DFT results

## Si2N2O (Cmc21), B on Si's site, net spin 2 μB at charge +1 and 1 μB at charge 0
HSE results
transition level above valence band (+1/0): 0.26 eV
transition level below conduction band (+1/0): 6.34 eV

## amorphous 2:1:3 indium-gallium-zinc oxide, O atom (of a hydroxyl; neighbours Zn at 2.05 Å (which has 4 O), In at 2.20 Å (6 O), In at 2.50 Å (6 O); H at 0.970 Å; 0.97 Å from the defect) at interstitial H (charge +1; as a hydroxyl; nearest metals Zn at 2.4 Å, In at 2.5 Å, Zn at 2.7 Å, In at 2.7 Å and Ga at 3.0 Å), broadening width 1 eV, energies corrected to reproduce the experimental peak in ZnO
LAK with a full core hole on r2SCAN geometries results
remark: not checked against measurements; a learned potential made the glass; includes a lasting rearrangement of the glass
peak cross-section of the O K-edge absorption (1st of 2 peaks): 1.39 Mb
peak cross-section of the O K-edge absorption (2nd of 2 peaks): 0.74 Mb

## zincblende BP (F-43m, no. 216), substitutional Sn on the P site (SnP), charge state -1
PBEsol (partly with r2SCAN force constants) + T-matrix results
remark: not checked against measurements
lowest resonant phonon-scattering frequency (sharp or broad, from the scattering phase shifts): 4.2 THz

## amorphous 2:2:1 indium-gallium-zinc oxide, O atom (neighbours Ga at 1.84 Å (which has 4 O), Ga at 1.86 Å (4 O), In at 2.27 Å (5 O)), sample 6, generated by quenching, no defect introduced, smeared by 1 eV, energy axis anchored to the peak position measured for ZnO
LAK with a full core hole on r2SCAN geometries results
remark: such values missed their lab check; a learned potential made the glass
onset of the O K-edge absorption (where the cross-section reaches 0.25 Mb): 532.19 eV
centroid of the O K-edge absorption (over 528 to 548 eV): 538.69 eV
peak energy of the O K-edge absorption (1st of 4 peaks): 533.7 eV
peak energy of the O K-edge absorption (2nd of 4 peaks): 536.1 eV
peak energy of the O K-edge absorption (3rd of 4 peaks): 541.4 eV
peak energy of the O K-edge absorption (4th of 4 peaks): 547.0 eV

## ZrO2 on Al2O3 (both amorphous), Zr atom (bonded to 7 O at 1.99 to 2.35 Å; 2.0 Å from the defect's centre; 2.4 Å into the amorphous ZrO2 from the interface) at an O vacancy (charge +2; 4.2 Å into the amorphous ZrO2 from the interface) in a stack
PBEsol ΔSCF on HSE06 geometries results
remark: atoms' shifts narrowly missed their lab check; one small model of the interface; includes a wider rearrangement of the stack; atoms move off their sites
core-level Zr 3d binding-energy shift (relative to the same atom without the defect): 0.18 eV
initial-state part of the Zr 3d shift (relative to the same atom without the defect): 0.18 eV
final-state (screening) part of the Zr 3d shift (relative to the same atom without the defect): 0.00 eV

## amorphous In-Ga oxide (In:Ga = 1:5), O atom (bonded to 3 Ga; 2.29 Å from the defect) at an O vacancy (charge 0; the missing O was bonded to 3 Ga; nearest metals Ga at 1.4 Å, Ga at 1.7 Å, Ga at 2.8 Å, Ga at 3.1 Å and Ga at 3.3 Å)
r²SCAN results
remark: not checked against measurements; a learned potential made the glass; includes a lasting rearrangement of the glass; with the core hole its sign may differ
initial-state O 1s binding-energy shift (relative to its element's mean in the defect-free film): -0.35 eV
initial-state O 1s binding-energy shift (relative to the same atom without the defect): 0.06 eV

## single Ge-for-Si substitution 0.7 Å under the mixed Si–Ti termination of TiSi(210), axes b < c < a
BEEF-vdW on rescaled rev-vdW-DF2 geometries results
remark: the same calculation in rev-vdW-DF2 missed its lab check on pure metals
substitution energy (Ge taken from solid Ge, Si returned to solid Si): 0.17 eV
segregation energy (from the like site 5.0 Å deep, negative if this site is favored): -0.33 eV

## wurtzite AlN (P6_3mc, no. 186), O–Ti defect pair (ON–TiAl), charge -1, spin 3/2, about C1 symmetry, nucleus: O with 3 Al at 1.80 to 1.91 Å and 1 Ti at 2.16 Å, part of the defect, 2.16 Å from the atom with the most spin
HSE results
isotropic ¹⁷O hyperfine coupling a: -21.3 MHz
axial ¹⁷O hyperfine coupling b (A∥ = a + 2b): 2.11 MHz
quadrupole coupling eQVzz/h of ¹⁷O: 1.69 MHz
field-gradient asymmetry η: 0.38
net spin on the atom (in its Voronoi cell): 0.128 electrons
net s spin on the atom (in its PAW sphere): 0.007 electrons